At the r2SCAN level, the (001) face of CrPd₃Au [C2/c] (6.8 Å thick) (remark: not the ground state) shows a WF of 5.0 eV.
At the r2SCAN level, the (110) surface of Pt4AuCu [P4/mmm] (9.8 Å film) shows a WF of 5.5 eV.
According to r2SCAN, a (10-10) film of Sr5Mg (about 12 Å thick ({11-20} on the underlying hexagonal axes), with Cd for the outermost Sr) has a WF of 2.4 eV.
At the r2SCAN level, a (110) film of Sr2Au2Bi (about 14 Å thick (on the ordered crystal's own axes), with Ba for the outermost Sr) (remark: doubtful) shows a WF of 1.9 eV.
According to PBEsol, the (10-10) face of AuCoO₂ [R-3m] (8.3 Å thick) (remark: doubtful) has a WF of 5.0 eV.
According to r2SCAN+rVV10, the (100) face of MgFe₄Sn₆ [I-42m] (9.8 Å thick) has a WF of 4.4 eV.
According to r2SCAN, the (10-10) face of Hf₂GaN [P6₃/mmc] (5.5 Å thick) has a WF of 4.2 eV.
According to HISS, the (001) face of ScCu₂Si [Cmcm] (9.5 Å thick) (remark: doubtful) has a WF of 3.9 eV.
According to HSEsol, the (11-20) surface of VMoC [P3m1] (7.4 Å film) has a WF of 3.9 eV.
At the r2SCAN level, the (100) face of ordered ZrIn₀.₅Al₀.₅ [I-4m2] (6.2 Å thick) shows a WF of 3.8 eV.
At the HSE06 level, the (0001) face of VPd₃ [P6₃/mmc] (4.4 Å thick) shows a WF of 4.8 eV.
According to r2SCAN, the (100) surface of LaZrCu [Cmcm] (10.1 Å film) has a WF of 3.3 eV.
According to vdW-DF-C09, a (100) film of Fe2RhAu (about 8 Å thick ({110} on the underlying tetragonal axes), with Ag for the outermost Au) has a WF of 4.4 eV.
At the PBEsol level, a (110)-cut slab of MoP (about 8 Å thick, with nitrogen in place of the outermost phosphorus) shows a WF of 3.9 eV.
At the HSEsol level, the (11-20) face of V₄N₂PAs [P-6m2] (7.5 Å thick) shows a WF of 4.8 eV.
At the r2SCAN level, the (100) surface of BaAg2BSe4 [I-42m] (13.6 Å film) shows a WF of 5.3 eV.
According to PBEsol, the (10-10) face of TaCrAlC [P6₃mc] (5.1 Å thick) has a WF of 4.5 eV.
At the PBEsol level, the (010) face of CuPtSb [Cmce] (12.0 Å thick) shows a WF of 4.7 eV.
At the PBEsol level, the (100) face of MgMnP [P4/nmm] (5.6 Å thick) shows a WF of 4.1 eV.
At the r2SCAN level, the (0001) face of Mg₄Au₂Sn [R-3m] (7.7 Å thick) shows a WF of 3.3 eV.
According to PBEsol, a (0001) film of MnIr2Al4 (about 13 Å thick (on the ordered crystal's own axes)) has a WF of 4.2 eV.
At the LDA level, a (100) film of CaPd4In2 (about 12 Å thick (on the ordered crystal's own axes), with Ba for the outermost Ca) shows a WF of 3.6 eV.
At the HSE06 level, the (001) face of ZrPdIn₂ [Cmcm] (6.9 Å thick) shows a WF of 4.0 eV.
According to PBEsol, the (010) surface of La3NPBi [P21/m] (6.5 Å film) has a WF of 2.4 eV.
According to LDA, the (110) face of AgCu₂GaS₄ [Pmn2₁] (9.7 Å thick) has a WF of 6.1 eV.
At the PBEsol level, the (100) face of La₃AuAg₃ [Imm2] (5.6 Å thick) shows a WF of 3.3 eV.
According to HSE06, the (111) face of Y₆Al₂C [Fm-3m] (16.6 Å thick) has a WF of 3.6 eV.
According to r2SCAN, the (101) face of CaPd₄Sn₂ [I4/mcm] (8.7 Å thick) has a WF of 4.1 eV.
According to PBEsol, the (110) face of WCrFeAl [F-43m] (4.1 Å thick) has a WF of 4.8 eV.
According to N12, the (110) surface of Sc2IrPt [P4/mmm] (6.8 Å film) has a WF of 3.6 eV.
At the PBEsol level, a (101)-cut slab of ScZrSe (around 10 Å in thickness, indices relative to the ordered structure's axes, outermost Sc exchanged for Ge) shows a WF of 4.5 eV.
According to HSE06, a (110) film of Ru4CuAl5 (about 9 Å thick ({310} on the underlying cubic axes), with Pt for the outermost Ru) has a WF of 4.4 eV.